## Ag2S in Cmcm, (100) surface, 7.0 Å film
DFT-PBE results
ionization potential: 5.03 eV

## α-OPb in P4/nmm, 2D sheet, 3 monolayers
PW91 results
ionization potential: 4.22 eV

## ordered SnS0.5Se0.5 in Pmn21, (100) face, 4.1-Å-thick slab
DFT (LDA) results
ionization potential: 5.03 eV

## high-temperature clinoenstatite (MgO3Si) in C2/c, (001) face, 5.0-Å-thick slab
revPBE results
ionization potential: 5.56 eV

## HfO2 in Pca21, (100) surface, 10.4 Å film
DFT-PBE results
ionization potential: 6.95 eV

## ordered Hf0.5Ti0.5S2 in Cmmm, (010) face, 16.8-Å-thick slab
DFT-HSE06 results
ionization potential: 6.65 eV

## As2Ga4PSb in Cm, (010) face, 6.2-Å-thick slab
DFT-PBE results
ionization potential: 4.98 eV

## Al2Ga2GeO8 in C2/m, (001) face, 22.9-Å-thick slab
r2SCAN+D3(BJ) results
ionization potential: 6.99 eV

## O6Sr2TiZr in I4/m, (100) face, 5.6-Å-thick slab
PBE+U results
ionization potential: 5.05 eV

## Mg2SnZn3S3Se3 in P31m, (10-10) surface, 6.0 Å film
r2SCAN+D3(BJ)-ATM results
ionization potential: 5.10 eV

## NbO4Y in P21, (001) face, 15.8-Å-thick slab
PBE0@PBE results
ionization potential: 5.12 eV

## 3C-CSi in F-43m, (110) face, film thickness: 12.3 Å, termination: H
HSE06@PBE results
ionization potential: 5.65 eV

## 1T-HfSe2, 2D sheet, thickness 1 layer
HSE06@PBE results
ionization potential: 5.91 eV

## C2Mg in I4/mmm, (001) face, 8.4-Å-thick slab
DFT-PBE results
ionization potential: 6.96 eV

## O6TeY2 in R-3, (10-11) face, 9.8-Å-thick slab
HSE06@PBE results
ionization potential: 7.33 eV

## ordered Ga0.8Al0.2P in R3m, (11-20) face, 5.8-Å-thick slab
HSE03 results
ionization potential: 5.81 eV

## polar orthorhombic O2Zr, (100) face, 10.5-Å-thick slab
DFT-PBEsol results
ionization potential: 7.34 eV

## CdS, (110)-oriented film, around 15 angstroms thick, outermost sulfur swapped out for tellurium
HSE06@PBE results
ionization potential: 5.45 eV

## ordered CdSe0.5Te0.5 in P3m1, (11-20) face, 4.5-Å-thick slab
PBE+D3 results
ionization potential: 5.72 eV

## SSb2Te2, 2D sheet
DFT-PBEsol results
remark: doubtful
ionization potential: 5.74 eV

## ordered AlSe0.5S0.5 in R3m, 2D sheet, thickness 1 layer
DFT-PBEsol results
ionization potential: 6.03 eV

## ordered Sn0.5Ge0.5Se in Pmc21, 2D sheet, 3 monolayers
HSEsol results
remark: doubtful
ionization potential: 5.26 eV

## ordered InSe0.5S0.5 in R3m, 2D sheet, 4 monolayers
r2SCAN+D3(BJ) results
remark: doubtful
ionization potential: 6.14 eV

## B1 BaS, (110) face, 20.2-Å-thick slab
DFT-HSE06 results
ionization potential: 4.41 eV
observed: BaS (cubic, Fm-3m): ionisation energy 4.9 eV (298 K, photoelectric threshold)